DFT results

Crystal	Space group	Case	Theory	Remark	Electron band mass [m₀]
Ba4PbSn5O15	P4/mmm, #123	-	r²SCAN	-	0.22
ScPb2NbO6	Amm2, #38	-	r²SCAN	doubtful	1.04
Re2Se4Cl5	P1, #1	-	TASK	doubtful	3.54
AlB4N5	R3m	+2% biaxial strain in the (10-10) plane	GGA-PBE	-	0.53
KNa7B4O10	P1, #1	-	GGA-PBE	-	0.52
KBaTiNbO6	F-43m	-	GGA-PBEsol	-	0.47
AsPN2Cl4	Cm, #8	+4.5% uniaxial strain along [010], other dimensions held	PBE+D3(BJ)	-	3.42
YAl4BN6	P3m1	at 12 GPa	revPBE	-	1.69
LiInTe2	P-4m2, #115	-	GGA-PBE	-	0.13
tetragonal TlInTe2	I4/mcm, #140	-	GLLB-SC	-	0.19
Zn2SeTe	P3m1, #156	-	LDA	-	0.09
Ge2PBr	-	two-dimensional crystal, +2.4% uniaxial strain along a shortest lattice vector	LDA	-	0.18